Computed values

r2SCAN+U+rVV10 run on VSbO4Se (space group P21) (remark: the magnetic order is undecided) finished: magnetization M = 0.00 μB/atom
HSEsol run on Ag₃VO₄ (silver orthovanadate) (space group P2₁2₁2₁, No. 19) finished: magnetization M = 0.00 μB/atom
r2SCAN+U run on Ba₂Mn₂Fe₇GaO₁₆ (space group Pc, No. 7) finished: magnetization M = 0.00 μB/atom
r2SCAN+rVV10 run on La₂Yb₂Te₅ (space group Pnma, No. 62) (remark: the magnetic order is undecided) finished: magnetization M = 0.02 μB/atom
r2SCAN run on Tc4CN (space group P-6m2) finished: magnetization M = 0.00 μB/atom
r2SCAN+rVV10 run on Cs₁₀MnGa₉O₂₀(OH)₄ (space group P1, No. 1) finished: magnetization M = 0.00 μB/atom
r2SCAN run on VCr3Ni3 (space group P21/m) (remark: the magnetic order is undecided) finished: magnetization M = 0.17 μB/atom
r2SCAN run on La4RuPt3 (space group Pmm2) finished: magnetization M = 0.00 μB/atom
revTPSS run on WFe₂CoP₂ (space group Pmn2₁, No. 31) (remark: the magnetic order is undecided) finished: magnetization M = 0.40 μB/atom
r2SCAN+rVV10 run on Al₂HfSe₅ (space group Pnma, No. 62) finished: magnetization M = 0.00 μB/atom
r2SCAN run on Fe₂Ga (space group P6₃/mmc, No. 194) (remark: the magnetic order is undecided) finished: magnetization M = 1.73 μB/atom
r2SCAN+U run on CoRh₃O₆ (space group C2, No. 5) finished: magnetization M = 0.20 μB/atom
r2SCAN run on CrNi₂Ir (space group P4₂/mmc, No. 131) finished: magnetization M = 0.35 μB/atom
r2SCAN run on CaTiSe₂ (space group P2₁/m, No. 11) finished: magnetization M = 0.00 μB/atom
r2SCAN run on YPO4 (space group P-62m) finished: magnetization M = 0.00 μB/atom
r2SCAN run on Cu₂Hf₂O₅ (space group P1, No. 1) finished: magnetization M = 0.00 μB/atom
r2SCAN run on ZrGaSi₂ (space group Imma, No. 74) finished: magnetization M = 0.00 μB/atom
r2SCAN run on Zn3RuO5 (space group Pmm2) finished: magnetization M = 0.00 μB/atom
r2SCAN+rVV10 run on GeSiS (space group P2221) finished: magnetization M = 0.00 μB/atom
HSE06 run on Pd3TiO5 (space group Cmmm) finished: magnetization M = 0.00 μB/atom
r2SCAN run on CoAl₂ (space group P3̄m1, No. 164) finished: magnetization M = 0.00 μB/atom
r2SCAN+U run on LiBa₄MnWTeO₁₂ (space group R3m, No. 160) finished: magnetization M = 0.00 μB/atom
r2SCAN+rVV10 run on AuNbSe₄ (space group P1̄, No. 2) finished: magnetization M = 0.00 μB/atom
SCAN run on Cs4BaI6 (space group R-3c) finished: magnetization M = 0.00 μB/atom